r2SCAN on HSE06 geometries predicts that O-site S in quartz (silicon dioxide) (P3221) (+1 charge state, S = 1/2, symmetry close to C1) has a total spin population on the O atoms of 0.22 electrons, a total spin population on the S atoms of 0.79 electrons and a total spin population on the Si atoms of -0.01 electrons.